{"formula": "SrAu3", "sg": "R-3m", "case": "(11-20) surface plane, 11.7-Å-thick slab", "xc": "DFT-PBEsol", "specific surface energy [J m-2]": 0.87}
{"formula": "Sc3BiSeS5", "sg": "P21/m", "xc": "DFT-r2SCAN", "mean atomic volume [A^3/atom]": 21.6}